Calculated properties

1. In dangling bond (backed by two P and one O) with Mg in place of the In near the interface of Al2O3 on In-terminated InP(001), 0.4 Å into the InP from interface 1, the upper cation-terminated (001) face of InP against Al2O3: DFT-HSE06 (remark: one site in one model; shallow levels aren't counted) stable charge state q for E_F anywhere in the InP band gap 0.00 e